ScTaGe4 (F222); MACE-MPA-0 (machine-learned potential) (remark: without LO-TO splitting); ω_max(Γ): 283 cm^-1
tetragonal PtSi4 (P4/nbm); PET-OMat-S (machine-learned potential) (remark: without LO-TO splitting); ω_max(Γ): 350 cm^-1
Ga2TeSe (P3m1); PET-OMat-S+D3(BJ) (machine-learned potential) (remark: without LO-TO splitting); ω_max(Γ): 286 cm^-1
ZrSn3Se8 (P-3m1); PET-OMat-S+D3(BJ) (machine-learned potential) (remark: without LO-TO splitting); ω_max(Γ): 244 cm^-1
MnCoAs (Pmm2); PET-OMat-S (machine-learned potential) (remark: without LO-TO splitting); ω_max(Γ): 302 cm^-1
rhombohedral GaAl4As3Sb2 (R3m); PET-OMat-S (machine-learned potential) (remark: without LO-TO splitting); ω_max(Γ): 360 cm^-1
Ga2AlPAs2 (I-4m2); PET-OMAD-S (machine-learned potential) (remark: without LO-TO splitting); ω_max(Γ): 377 cm^-1
rhombohedral MgZn4S5 (R3m); PET-OMat-S (machine-learned potential) (remark: without LO-TO splitting); ω_max(Γ): 384 cm^-1